| crystal | space group | system | theory | result |
|---|---|---|---|---|
| tetragonal CoNiSi4 | I4_1/amd | - | r2SCAN meta-GGA | volume per atom 12.6 Å3/atom |
| monoclinic ordered BeTe0.8S0.2 | P2_1 | - | a thermal average over PBEsol's bands (fitted to HSE06's, with spin-orbit coupling) | valence-band conductivity effective mass based on HSE06 bands 0.532 m₀ |
| monoclinic LiSr2ScB4O10 | P2_1/c | - | HSE06 hybrid DFT | calculated direct band gap 6.76 eV; calculated Eg (with SOC) 6.76 eV |
| ZrSBr | F-43m | - | r2SCAN meta-GGA | theoretical density 4.35 g/cm3; cohesive energy (E_coh) 5.02 eV per atom |
| Cd4Sb3As2P3 | P21 | temperature: 300 | Boltzmann equation in PET-MAD, on a structure that the potential relaxed and DFT didn't | ratio of coherences' conductivity κC to total lattice thermal conductivity at 300 K (Boltzmann equation, machine-learned force field) 3.59 %; 4-phonon scattering normalised by total scattering for heat-transporting modes at 300 K (phonon Boltzmann equation, MLFF) 9.6 %; Λ at κ_cum/κL = 0.5 (MLP-based phonon BTE, 300 K) 117.5 nm; κL along a at 300 K (MLIP, BTE) 2.44 W/(m·K); lattice thermal conductivity along the b axis at 300 K from the Boltzmann transport equation with a machine-learning potential 2.51 W/(m·K); lattice thermal conductivity along [001] at 300 K obtained by solving the BTE with MLIP force constants 2.31 W/(m·K) |
| trigonal KCd4ScTe6 | P-3m1 | - | r2SCAN meta-GGA | magnetic moment 0.00 Bohr magnetons per atom |
| triclinic CsLiGa2S2Cl4 | P1 | - | HSE06 hybrid DFT | calculated band gap Eg 4.74 eV |
| orthorhombic NaCuSi | Pnma | - | r2SCAN meta-GGA | energy width of the hyperbolic regime 0.00 eV; metric chroma (C*) 3; L* colour parameter 79; CIELAB red–green component 1; b* component in CIE L*a*b* color space -3; lowest plasma energy ħω_p over all polarisations 3.13 eV |